DFT results

| compound | symmetry | theory | bare plasma frequency ω_pl [eV] | root mean square (RMS) electron velocity on the Fermi surface [×10⁵ m/s] | ρλ [×10⁻¹⁶ Ω m²] | lowest free-carrier plasma energy [eV] | max. plasma freq. [eV] | figure of merit ρλ along the optimal transport axis [×10⁻¹⁶ Ω m²] |
|---|---|---|---|---|---|---|---|---|
| Sr3Ga11 | Immm | DFT (r2SCAN) | 4.67 | 7.26 | 17.8 | 4.04 | 5.12 | 16.1 |